Task: estimate the DFT-LDA result for GaB2NP2 (space group P3m1).
Answer: calculated VBM–CBM gap 1.05 eV

Task: estimate the DFT (PBEsol) result for Sr4PoS3 (space group Pm-3m).
Answer: orientationally averaged effective hole mass (harmonic average) 0.355 mₑ, shear modulus (VRH average) 28.76 GPa, Hill Young's modulus E_H 71.06 GPa, highest zone-center phonon frequency of the computed cell 190.0 cm-1, formation energy referenced to the Fm-3m phases of SrPo and SrS 124.8 meV per atom and VRH Poisson's ratio 0.235

Q: What does HSE06 hybrid DFT give for In2Ni2LaB (space group P4/mmm)?
A: The calculated VBM–CBM gap is 0.00 eV.

Task: estimate the r2SCAN meta-GGA result for Ir2Mn (space group Cmmm) (+2.4% uniaxial strain parallel to [010]).
Answer: net magnetization 0.93 μB per atom

Task: estimate the r2SCAN meta-GGA result for ordered Mo2CSi0.5Ge0.5 (space group P-6m2).
Answer: heat of formation -0.11 eV per atom

Task: estimate the HSE06 hybrid DFT result for Sn2V2Y (space group I4/mmm).
Answer: DOS near E_F (about ±0.2 eV) 0.320 states/eV per atom

Task: estimate the DFT (PBEsol) result for InRbO2 (space group R-3m) (keeping the KInO2 lattice) (remark: without LO-TO splitting).
Answer: highest phonon wavenumber at q = 0 (without LO–TO splitting) 495 cm-1

Task: estimate the r²SCAN+D3(BJ)+SOC result for AgCu2Y3 (space group P4/mmm).
Answer: calculated VBM–CBM gap 0.00 eV

Q: What does r2SCAN meta-GGA give for Nb5Ta2 (space group R-3m)?
A: The calculated VBM–CBM gap is 0.00 eV.

Task: estimate the SOGGA result for Ni2IrTa3 (space group P4/mmm).
Answer: DOS near E_F (about ±0.4 eV) 0.893 states/eV per atom

Q: What does HSE06 hybrid DFT give for Na2Ag2Br3I (space group P4/mmm)?
A: The density is 4.793 g/cm3, the mean nearest-neighbour distance is 2.933 angstrom, the unit-cell parameter a is 6.092 angstrom, the unit cell dimension c is 5.866 angstrom, the mean interatomic distance between sodium and its 6 nearest neighbouring atoms is 3.008 angstrom and the mean interatomic distance between silver and its 6 nearest neighbouring atoms is 3.008 angstrom.

Task: estimate the r2SCAN meta-GGA result for GaTlCdSe2Te2 (space group C2).
Answer: average Tl-site bond length (4 nearest neighbors) 2.785 angstrom

Task: estimate the PET-OMAD-S+D3(BJ) (machine-learned potential) result for TiAs2S6 (space group R3) (+1.5% biaxial strain in the (0001) plane, other dimensions held) (remark: without LO-TO splitting).
Answer: highest phonon wavenumber at q = 0 (without LO–TO splitting) 404 cm-1

Q: What does r2SCAN meta-GGA give for ordered Ga2S2Te0.5Se0.5 (space group Imm2) (remark: without LO-TO splitting)?
A: The highest phonon wavenumber at q = 0 (without LO–TO splitting) is 390 cm-1.

Task: estimate the r2SCAN meta-GGA result for Sr3Ba3S2Se4 (space group C2) (remark: doubtful).
Answer: electron effective mass 0.42 mₑ

Task: estimate the r²SCAN+D3(BJ) result for ordered In0.5Ga0.5S0.25Se0.75 (space group Pm) ((001) in-plane biaxial strain of -1%).
Answer: energy difference ΔE with respect to the unstrained lattice 1.709 meV per atom and mean in-plane stress σ_∥ (positive = tensile) -1.061 GPa